First-principles data

We ran r2SCAN+rVV10 on Ag₂SiTe₂Se (Cmc2₁, no. 36) (remark: without LO-TO splitting) and found that its maximum zone-center phonon frequency (no LO-TO splitting) is 383 cm⁻¹. We ran r2SCAN+rVV10 on Mn₂GeSe₄ (I4̄2m, no. 121) (remark: without LO-TO splitting) and found that its maximum zone-center phonon frequency (no LO-TO splitting) is 273 cm⁻¹. When Ba2GeS4 (Pnma) is calculated with r2SCAN+rVV10 (remark: without LO-TO splitting), the maximum zone-center phonon frequency (no LO-TO splitting) is 430 cm⁻¹. When Ba₂ZnV₂O₈ (P2₁/c, no. 14) is calculated with DFT (r2SCAN) (remark: without LO-TO splitting), the maximum zone-center phonon frequency (no LO-TO splitting) is 927 cm⁻¹. When monoclinic KLuW₂O₈ is calculated with DFT (r2SCAN) (remark: without LO-TO splitting), the maximum zone-center phonon frequency (no LO-TO splitting) is 941 cm⁻¹. When MgCdZn₂O₄ (I4̄2m, no. 121) is calculated with DFT (r2SCAN) (remark: without LO-TO splitting), the maximum zone-center phonon frequency (no LO-TO splitting) is 554 cm⁻¹. We ran DFT (r2SCAN) on Rb₄MgF₆ (R3̄c, no. 167) (remark: without LO-TO splitting) and found that its maximum zone-center phonon frequency (no LO-TO splitting) is 401 cm⁻¹. We ran r2SCAN+rVV10 on In₇S₁₀ (R32, no. 155) (remark: without LO-TO splitting) and found that its maximum zone-center phonon frequency (no LO-TO splitting) is 373 cm⁻¹.